DFT results

1. ordered Mg₂IrGe₀.₅Si₀.₅ (space group P6̄m2, hexagonal): LDA D(E) averaged from about 0.2 eV below to about 0.2 eV above EF 0.269 states/eV per atom